First-principles data

rev-vdW-DF2 gives the reaction RuO4* → RuO3* + O* on Ru/Si-terminated CsCl-type RuSi(110) with 16.5 Ru per nm² preadsorbed (periodic surface cell of 0.97 square nanometres) (remark: the surface itself rearranges; the program warned about an electronic state) a Ru-O bond length in the transition state (breaking bond) of 3.16 Å, a magnitude of the imaginary vibrational wavenumber at the saddle point, slab kept rigid of 45 cm-1, a Bader charge on the adsorbate in the transition state (net) of -1.91 e and a ΔZPE‡ (forward) of -0.01 eV.

rev-vdW-DF2 predicts that RuO4* → RuO3* + O* on Ru(10-15) precovered with 8.9 CO/nm² (periodic surface cell of 1.35 square nanometres) (remark: the barrier may be too high, as the path starts above the reactants' lowest state; the layer rearranges into a higher form than its reference, and a lower one may exist; the search may have missed a lower arrangement of the layer; the saddle is mainly another motion than the bond's breaking) has a Ru-O bond length in the transition state (breaking bond) of 2.06 Å, a magnitude of the imaginary vibrational wavenumber at the saddle point, slab kept rigid of 63 cm-1, a Bader charge on the adsorbate in the transition state (net) of -2.07 e and a ΔZPE‡ (forward) of -0.01 eV.